According to r2SCAN, InSb (F-43m) with Cd on 6.25% of the In sites (9.0×10²⁰ cm⁻³) (periodic array of neutral dopants, at the undoped r2SCAN+rVV10 lattice) (remark: not checked against measurements) has a (E<sub>VBM</sub> − E<sub>F</sub>)_SOC − (E<sub>VBM</sub> − E<sub>F</sub>)_noSOC for the rigid-band pristine host with the same number of holes of 0.196 eV.

According to ωB97X-D3(BJ), the gas-phase ligand exchange BBr3 + SiCl(CH3)3 → BBr2Cl + SiBr(CH3)3 has a B-Cl distance (new bond, first product) of 1.73 Å, a Mayer bond index for the B-Cl bond formed in the first product of 1.36, a Hirshfeld charge of B in the first product of 0.11 e, a length of the newly formed Si–Br bond in the second product of 2.24 Å, a MBO(Si–Br) for the new bond in the second product of 1.06 and a Hirshfeld partial charge q(Si) in the second product of 0.37 e.

According to ωB97M-V//ωB97X-D3(BJ), the vapor-phase conversion of VCl<sub>4</sub> to V(CH<sub>3</sub>CH(CH<sub>3</sub>)O)Cl<sub>3</sub> by protonolysis with CH<sub>3</sub>CH(CH<sub>3</sub>)OH (byproduct HCl) (remark: this method missed its lab check on transition metals' reaction enthalpies) has a H(products) − H(reactants) at 298 K of -32.4 kJ mol⁻¹, a reaction free energy ΔG at 100 °C and 1 bar of -25.3 kJ mol⁻¹, a reaction free energy ΔG at 200 °C and 1 bar of -22.7 kJ mol⁻¹, a reaction free energy ΔG at 300 °C and 1 bar of -20.1 kJ mol⁻¹ and a reaction free energy ΔG at 400 °C and 1 bar of -17.5 kJ mol⁻¹.

According to DD-PBE0 on HSE06 geometries, C on O's site next to Hf on Al's site in α-Al2O3 (space group R-3c) (charge 0, spin 1/2, about C1 symmetry, nucleus: O with 4 Al at 1.87 to 1.94 Å, 2.83 Å from the atom with the most spin) has a ¹⁷O isotropic hyperfine coupling constant of -5.77 MHz, an axial component of the ¹⁷O hyperfine tensor, (A∥ − A<sub>iso</sub>)/2 of -2.02 MHz and a net unpaired spin inside the atomic Voronoi polyhedron of 0.011 electrons.

At the HSE06 level, Pt on Zr's site in monoclinic ZrO2 (space group P21/c) (net spin 0 μB at charge -2 and 1 μB at charge -3) (remark: one charge is never the lowest (negative U); the host also self-traps holes; from an extrapolated curve; such barriers missed their lab check, and real ones can be far lower) shows a classical hole capture barrier at charge -3 from the configuration coordinate diagram of 2.49 eV and a hole capture barrier from Marcus theory (initial charge state -3) of 2.36 eV.

According to r2SCAN, ZrN (space group Fm-3m, cubic) ([110] compression with full transverse and shear relaxation) has a lateral strain ε<sub>lat</sub> parallel to [001] at 0.8% axial shortening of 0.1 %, a lateral strain ε<sub>lat</sub> parallel to [001] at 2% axial shortening of 0.3 %, a lateral strain ε<sub>lat</sub> parallel to [001] at 4% axial shortening of 0.5 %, a lateral strain ε<sub>lat</sub> parallel to [001] at 6% axial shortening of 0.7 %, a lateral strain ε<sub>lat</sub> parallel to [001] at 8% axial shortening of 0.7 % and a lateral strain ε<sub>lat</sub> parallel to [001] at 10% axial shortening of 0.7 %.

At the r2SCAN+rVV10 with HSE06 band edges + a hydrogenic model with r2SCAN's band mass level, Be<sub>In</sub> in AlIn<sub>3</sub>As<sub>4</sub> (space group P-43m, cubic) (ordered alloy, at the chemical-potential limit that minimizes the defect formation energy, μ_Be = -0.11 eV and μ_In = -0.42 eV referenced to the elements) (remark: not checked against measurements) shows a formation energy in the 0 charge state with the Fermi level at the valence band maximum of 0.88 eV.

According to harmonic transition-state theory on optB88-vdW//rev-vdW-DF2, the reaction H2O* → OH* + H* on Si-terminated IrSi(011) (axes b < a < c) precovered with 5.1 OH per nm² (1.57 nm² cell) (remark: the same calculation in rev-vdW-DF2 missed its lab check on clean surfaces' barriers; the layer rearranges into a higher form than its reference, and a lower one may exist) has a log10 of the reverse rate constant in s⁻¹ at 300 °C, per site at unit coverages of 4.9.